DFT results

L12 AuCu3 (space group Pm-3m), Ir substitutional on Cu (IrCu), 1/24 substitution by MACE-MPA-0 (machine-learned potential) => ΔE_sub 0.8 eV
monoclinic Hf2Zr2Nb3N7 (space group C2/m), (0 0 1) surface plane, thickness t = 14.0 Å by PBEsol => density of states within about 0.2 eV of the Fermi energy 0.401 states/eV per atom